{"formula": "Ba2CaMnSe4", "sg": "P2_1/m", "xc": "r²SCAN", "average volume per atom [Å3/atom]": 30}